First-principles data

Q: What does r2SCAN give for KB₂NbO₆ in R3̄, #148?
A: The lowest optical phonon at the zone centre (negative if imaginary) is 118.1 cm⁻¹, the mean electronic relative permittivity is 3.420, the long-wavelength refractive index (mean over directions) is 1.849 and the birefringence (extraordinary less ordinary index) is -0.323.

Task: estimate the r2SCAN result for SrTiP2O8 in C2/m.
Answer: lowest optical phonon at the zone centre (negative if imaginary) 30.66 cm⁻¹

Q: What does r2SCAN give for Ga₄HgSb₄Te in R3m, #160?
A: The lowest optical phonon at the zone centre (negative if imaginary) is 20.66 cm⁻¹.

Q: What does rVV10 give for GeBrI in C2/m, #12?
A: The lowest optical phonon at the zone centre (negative if imaginary) is 41.83 cm⁻¹.

Task: estimate the HSE06 result for La4PAsSb2 in P2/m.
Answer: lowest optical phonon at the zone centre (negative if imaginary) 70.63 cm⁻¹

Q: What does LDA give for ZnPbSSe in P6₃mc, #186 (external pressure of 1 GPa)?
A: The lowest optical phonon at the zone centre (negative if imaginary) is 20.33 cm⁻¹.

Task: estimate the PET-MAD-S 1.6 (machine-learned potential) result for MgPb₄S₅ in R3̄m, #166 (lattice fixed to that of Pb₄CdS₅).
Answer: lowest optical phonon at the zone centre (negative if imaginary) 30.57 cm⁻¹

Q: What does MACE-MPA-0 (machine-learned potential) give for YNiCdSi2 in I-4m2 (on the lattice of YNiZnSi2)?
A: The lowest optical phonon at the zone centre (negative if imaginary) is 108.2 cm⁻¹.